DFT results

Compound & System & Functional & Remark & W-Cl distance in the transition state (breaking bond) [Å] & Magnitude of the transition state's imaginary frequency (rigid slab) [cm-1] & Net Bader charge on the adsorbate in the transition state [e] & Zero-point correction to the forward barrier [eV] \\
\hline
the reaction WCl5* → WCl4* + Cl* on Si-terminated tetragonal WSi2(112) precovered with 7.2 H per nm² & 1.24 nm² cell & rev-vdW-DF2 & the surface itself rearranges; the layer rearranges into a higher form than its reference, and a lower one may exist & 3.51 & 33 & -1.55 & -0.01 \\